Calculations on S substitution for Si at the (011) TB of C54 TiSi<sub>2</sub> (1 solute atom per 1.13 nm², axes chosen with a < b < c) with RPBE (remark: not checked against measurements) yield a lowest segregation energy, referenced to a substitutional site in bulk TiSi<sub>2</sub> (negative values favour segregation) of 0.04 eV.